{"compound": "ZnF2(110) with one added ZnF2 unit", "system": "reaction Zn* + F* + H(Me2amd)(g) → Zn(Me2amd)* + HF(g) (Me2amd = N,N'-dimethylacetamidinate) at the added Zn atom (originally bonded to 5 F), 1.65 nm² cell", "method": "r2SCAN+rVV10", "remark": "not checked against measurements", "reaction energy of the ligand's uptake [eV]": -0.57}
{"compound": "alpha-PdCl2(110)", "system": "reaction Pd* + Cl* + Hhfac(g) → Pd(hfac)* + HCl(g) at a top Pd atom (originally bonded to 4 Cl), 1.55 nm² cell", "method": "r2SCAN+rVV10", "remark": "not checked against measurements", "reaction energy of the ligand's uptake [eV]": 1.16}
{"compound": "fluorinated α-Al2O3(0001), with 10.2 F per nm²", "system": "reaction Al* + F* + Sn(acac)2(g) → Al(acac)* + SnF(acac)(g) at a top Al atom (originally bonded to 3 F and 3 O), in a rebuilt form of the surface, 1.37 nm² cell", "method": "RPBE//r2SCAN+rVV10", "remark": "not checked against measurements; the surface has many rebuilt forms, and lower ones may exist", "reaction energy of the ligand's uptake [eV]": -1.40}
{"compound": "CuCl(110) surface", "system": "reaction Cu* + Cl* + CF3COOH(g) → Cu(CF3COO)* + HCl(g) at a top Cu atom (originally bonded to 3 Cl), 1.60 nm² cell", "method": "ωB97M-V//r2SCAN+rVV10", "remark": "not checked against measurements; the whole slab distorted, so it may not be the real surface", "reaction energy of the ligand's uptake [eV]": 0.87}
{"compound": "MnCl2(10-14)", "system": "reaction Mn* + NMe3(g) → Mn(NMe3)* at a top Mn atom (originally bonded to 5 Cl), 1.58 nm² cell", "method": "rev-vdW-DF2//r2SCAN+rVV10", "remark": "not checked against measurements", "reaction energy of the ligand's uptake [eV]": -1.04}
{"compound": "CoCl2(10-14)", "system": "reaction Co(NMe2)* + Cl* + HNMe2(g) → Co(NMe2)2* + HCl(g) at a top Co atom (originally bonded to 5 Cl), 1.49 nm² cell", "method": "RPBE//r2SCAN+rVV10", "remark": "not checked against measurements; its electronic state is in doubt", "reaction energy of the ligand's uptake [eV]": 1.20}
{"compound": "YF3(010) with one added YF3 unit", "system": "reaction Y(acac)2* + F* + Sn(acac)2(g) → Y(acac)3* + SnF(acac)(g) at the added Y atom (originally bonded to 6 F), 1.66 nm² cell", "method": "HSE06-D3(BJ)//r2SCAN+rVV10", "remark": "not checked against measurements", "reaction energy of the ligand's uptake [eV]": -0.26}
{"compound": "fluorine-terminated rutile SnO2(110) at 9.3 F nm⁻²", "system": "reaction Sn(NH2)* + F* + NH3(g) → Sn(NH2)2* + HF(g) at a top Sn atom (originally bonded to 5 O and 1 F), 1.29 nm² cell", "method": "RPBE//r2SCAN+rVV10", "remark": "not checked against measurements; a state may be metastable; sensitive to the slab's thickness", "reaction energy of the ligand's uptake [eV]": 2.55}